DFT results

AgAlSc₄Zn₂ [C2/m, #12], C2/m ordering
functional: DFT-r2SCAN
density of states within about 0.4 eV of the Fermi level: 0.696 states/eV per atom
energy relative to the R-3m order: 0.821 meV/atom

HfNiRuZr [P4mm, #99]
functional: DFT-PBEsol
density: 11.01 g/cm³
mean distance to the nearest neighbour: 2.742 Å
lattice constant a: 3.186 Å
lattice constant c: 6.383 Å
mean distance from the Zr site to its 8 nearest neighbours: 2.786 Å

BInN₂ [P3m1, #156]
functional: MGGAC
hole mass (harmonic mean over directions): 0.453 m_e

Li₂NbO₆Ta [Imm2, #44]
functional: DFT-HSE06
calculated smallest direct gap: 4.131 eV
hole mass (harmonic mean over directions): 1.548 m_e

BaSe₃Ti [P3m1, #156]
functional: PBEsol+U
volume: 26.4 Å³ per atom

AuC₂N₃ [Cmcm, #63]
functional: DFT-r2SCAN
mean electron effective mass: 0.29 electron masses

LaLuAl2O6 [P-3m1], at 20 GPa
functional: DFT-PBEsol
volume: 11.2 Å³ per atom

Co₄EuP₃ [P4/mmm, #123]
functional: MACE-MPA-0 (machine-learned potential)
formation energy: -0.78 eV per atom